Cr6NiPt (space group Pm-3, no. 200) (without spin polarization) was studied in r2SCAN, where its compression modulus equals 255 GPa.